DFT results

Compound, Case, Functional, Remark, TS energy vs. gas-phase reactant [eV]
the reaction Rh(acac)(cod)* → Rh(CH3C(O)CHC(CH2)O)(cod)* + H* on Rh(111) precovered with 23.5 B per nm², "1.57 nm² cell, acac: acetylacetonate, cod: 1,5-cyclooctadiene", optB88-vdW//rev-vdW-DF2, the same calculation in rev-vdW-DF2 missed its lab check on clean surfaces' barriers; the layer has a lower arrangement that the search missed; the surface itself rearranges; the search may have missed a lower arrangement of the layer, -1.42
Ru(dmbd)(CO)3* → Ru(CH3C(CH2)C(CH2)CH2)(CO)3* + H* on Ru(10-15) with 5.9 CO nm⁻² preadsorbed, "1.69 nm² cell, dmbd: 2,3-dimethylbutadiene", rev-vdW-DF2, this method missed its lab check on clean surfaces' barriers; any barrier to entering the layer is left out, -4.03
elementary step Mo(CH2CHCHCH2)3* → Mo(CH2CHCHCH2)2(CH2CHCCH2)* + H* on CO-covered Mo(110) with 9.1 preadsorbed CO per nm², A = 1.75 nm², rev-vdW-DF2, this method missed its lab check on clean surfaces' barriers; any barrier to entering the layer is left out, 0.08
reaction Ir(hfac)(CO)2* → Ir(CO)2* + hfac* on Ir(111) precovered with 7.4 Si per nm², "1.61 nm² cell, hfac: hexafluoroacetylacetonate", RPBE//rev-vdW-DF2, "only an estimate, as no saddle converged", 0.44